First-principles data

monoclinic GaIn$_{3}$S$_{4}$Te$_{2}$ in Cm; r2SCAN (remark: doubtful: the gap is so narrow that the bands may be crossed or inverted); theoretical min. direct gap 0.066 eV
MgScTiCSn in Pmmm; r²SCAN+rVV10; volume 16.7 Å3/atom
rhombohedral Bi$_{6}$Pt$_{5}$Ca in R32; HSE06 (remark: doubtful: the cell and its end members may not have kept one structure); formation energy referenced to the P63/mmc phases of CaBi and PtBi -14.26 meV per atom
Rb4NaH5 in R-3m; r2SCAN; formation energy per atom -0.23 eV atom⁻¹
tetragonal HfO$_{2}$; HISS; theoretical band-gap energy 7.10 eV [experiment: HfO2 (monoclinic, P21/c): band gap = 6.0 eV (approximate)]
h-BN, applied [1-100]–[0001] shear of +1.5%; rVV10; E$_{strained}$ − E$_{unstrained}$ 0.049 meV per atom; shear stress 0.072 GPa
orthorhombic In$_{4}$Sb$_{3}$Se in Pmm2; r2SCAN; minimum optical phonon frequency ω$_{min}$ at the Γ point (imaginary modes negative) 19.14 1/cm
tetragonal BeK$_{2}$GeTe$_{4}$ in I-4, biaxial ε$_{∥}$ = +1%, (001) plane; r2SCAN; ε$_{s}$ 12.4
orthorhombic AlGa$_{3}$SbP$_{2}$N in Pmm2; r2SCAN; P–neighbour distance averaged over the 4 closest atoms 2.360 Å
CsCl-type LiPd in Pm-3m; optB88-vdW; density of states within about 0.2 eV of the Fermi energy 0.348 states/eV per atom; ⟨v$_{F}$⟩ 7.345 10⁵ m/s
tetragonal BaSb$_{2}$O$_{6}$ in P4/mmm, biaxial ε$_{∥}$ = +2%, (001) plane; HSE06; E$_{strained}$ − E$_{unstrained}$ 12.02 meV per atom; half-trace of the in-plane stress tensor (compression negative) 6.707 GPa
cubic SrCl$_{2}$, ε$_{biax}$ = -4.5% in the (001) plane, all other strains zero; LDA; E$_{strained}$ − E$_{unstrained}$ 39.90 meV per atom; half-trace of the in-plane stress tensor (compression negative) -6.022 GPa
tetragonal CuRhCa$_{2}$N in P4/mmm; PET-OMat-S (machine-learned potential); Hill-averaged shear modulus G$_{H}$ 40.98 GPa; Hill-averaged Young's modulus 103.9 GPa; elastic constant C$_{11}$ 120.7 GPa; elastic constant C$_{12}$ 19.25 GPa; elastic constant C$_{13}$ 38.22 GPa; elastic constant C$_{33}$ 307.6 GPa
Mo2VC2 in R-3m, on the lattice of Ta2VC2; PBEsol; bulk resistivity at room temperature 43.6 μΩ cm
orthorhombic Si$_{2}$CGe in Pmn2$_{1}$, +2.4% [010] uniaxial strain, lateral dimensions fixed; LDA; density of states within about 0.2 eV of the Fermi energy 0.168 states/eV per atom; E$_{strained}$ − E$_{unstrained}$ 7.283 meV per atom; uniaxial stress (tension positive) 6.361 GPa
SrAgAsO4 in Cmcm; N12; formation energy per atom -1.64 eV atom⁻¹
rhombohedral Mg$_{5}$Cd$_{2}$Te$_{7}$ in R3m; PBEsol; volume 33.6 Å3/atom
tetragonal Mg$_{2}$BC$_{2}$ in I4/mmm; MS-B86bl; theoretical band-gap energy 0.00 eV
LaPtSbO6 in P312, +0.8% biaxial strain in the (0001) plane; r2SCAN (remark: without LO-TO splitting); highest phonon wavenumber at q = 0 (without LO–TO splitting) 674 1/cm
Cu2In in C2/c; r2SCAN; Cu–neighbour distance averaged over the 12 closest atoms 2.755 Å
cubic SnCoMn$_{2}$ in F-43m, ε$_{biax}$ = +2% in the (111) plane, all other strains zero; r2SCAN (remark: without LO-TO splitting); highest phonon wavenumber at q = 0 (without LO–TO splitting) 237 1/cm
orthorhombic Cd$_{2}$Fe in Cmcm; r2SCAN; ρ 8.720 g cm⁻³; ⟨d$_{NN}$⟩ 2.780 Å; cell parameter a 2.891 Å; unit-cell edge length b 16.12 Å; unit-cell edge length c 4.586 Å; average distance from the Cd site to its 12 nearest neighbors 2.989 Å
L12 MnNi$_{3}$, fixed Ni$_{3}$Pd cell; LDA (remark: without LO-TO splitting); highest phonon wavenumber at q = 0 (without LO–TO splitting) 260 1/cm
BaRhZn2 in R3m; PBEsol; formation energy per atom -0.30 eV atom⁻¹
rhombohedral CeK$_{2}$CsCl$_{6}$ in R3; HSE06; magnetic moment per atom 0.10 μB per atom
Hf2SnSSe5 in P3m1; HSE06+D3(BJ); theoretical band-gap energy 1.00 eV
trigonal Zn$_{2}$Pt in P-3m1; HSE06; density of states within about 0.2 eV of the Fermi energy 0.300 states/eV per atom
Cu2InAlO4 in C2/m; PET-OMAD-S (machine-learned potential); minimum optical phonon frequency ω$_{min}$ at the Γ point (imaginary modes negative) 96.96 1/cm; directionally averaged lattice thermal conductivity κ$_{L}$ at 300 K 13.61 W m-1 K-1; average lattice thermal conductivity of the isotopically pure crystal at 300 K 13.70 W m-1 K-1
IrRhZnAl in F-43m, -2.4% biaxial strain in the (110) plane; SevenNet-l3i5 (machine-learned potential); E$_{strained}$ − E$_{unstrained}$ 16.18 meV per atom; half-trace of the in-plane stress tensor (compression negative) -8.436 GPa
tetragonal Ga$_{3}$AgBa in I4mm, biaxial ε$_{∥}$ = +0.8%, (001) plane; HSE06 (remark: without LO-TO splitting); highest phonon wavenumber at q = 0 (without LO–TO splitting) 162 1/cm
hexagonal TaLiTe$_{2}$ in P6$_{3}$/mmc; HSE06; volume 22.3 Å3/atom
Pb4Sn2SeSTe4 in Cm; PBEsol; theoretical band-gap energy 0.21 eV